First-principles data

When a neutral Li interstitial in hexagonal La2O3 [P-3m1] (under +1% of biaxial strain in the (0001) plane, 30-atom cell) is calculated with HSE06, the theoretical gap between filled and empty levels is 0.182 eV and the largest spin moment on one atom is 0.099 μB.